When BaGeB2S6 (space group No. 1) is calculated with HSE, the electronic part of the relative permittivity (ε_el) is 5.48, the refractive index is 2.34, the refractive index anisotropy (Δn) is 0.107, the optical reflectivity at photon energies below E_g is 0.161 and the electronic polarizability α_e is 28.4 Å³ per formula unit. We ran r²SCAN on β-GaS (space group No. 194) and found that its hole polaron binding energy (Fröhlich model) is 33 meV and its electron Fröhlich polaron binding energy is 28 meV.